First-principles data

m-HfO2(-111) bearing 2.3 nm⁻² terminal and 2.3 nm⁻² bridging OH, then with Cl substituted for OH at 3.1 nm⁻², recoil ejection of Hf from the surface, kick along the outward normal to the Hf atom, which has 5 Hf-O and 2 Hf-Cl bonds to the surface and lies 1.83 Å below the highest atom, 1.31 nm² cell at 0 K
functional: r2SCAN meta-GGA
remark: not checked against measurements
frozen-geometry removal energy E_rem of neutral Hf: 24.49 eV